Formula & Space group & Method & In quadrupolar coupling magnitude [MHz] & Highest ν_NQR(In) [MHz] & V_zz(Hf) [×10²¹ V/m²] & η_Q(Hf) & Hf quadrupolar coupling magnitude [MHz] & Highest ν_NQR(Hf) [MHz] \\
\hline
CuInHfSe3 & Cmcm & r²SCAN & 29.3 & 4.80 & 6.81 & 0.75 & 555 & 112 \\